{"formula": "Li2UMo2O10 (lithium uranium molybdenum oxide)", "sg": "P-1", "case": "F atom occupying an O lattice site (site 4 of 5), 5% F doping", "xc": "PBEsol", "lattice constant a [Å]": 5.538, "lattice constant b [Å]": 5.686, "lattice constant c [Å]": 8.218, "mean distance from the doped site to its nearest neighbour [Å]": 1.956, "change in volume per atom [%]": -1.738}
{"formula": "Mo-Rh-Al compound MoRh3Al2", "sg": "P4/mmm", "case": "Cu atom occupying a Rh lattice site (13-fold site), site fraction 1/12", "xc": "r2SCAN", "lattice constant a [Å]": 2.873, "lattice constant c [Å]": 9.908, "mean distance from the doped site to its 13 nearest neighbours [Å]": 2.787, "change in volume per atom [%]": 0.039}
{"formula": "MnCo2CuN (manganese cobalt copper nitride)", "sg": "P2/m", "case": "Ag atom occupying a Cu lattice site, site fraction 1/6", "xc": "PBEsol", "lattice constant a [Å]": 3.699, "lattice constant b [Å]": 3.696, "lattice constant c [Å]": 3.741, "mean distance from the doped site to its 12 nearest neighbours [Å]": 2.716, "change in volume per atom [%]": 1.352}
{"formula": "MnFeGe (manganese iron germanide)", "sg": "Pnma", "case": "Si atom occupying a Ge lattice site, 12.5% Si doping", "xc": "PBEsol", "lattice constant a [Å]": 6.347, "lattice constant b [Å]": 3.183, "lattice constant c [Å]": 7.463, "mean distance from the doped site to its 9 nearest neighbours [Å]": 2.410, "change in volume per atom [%]": -0.817}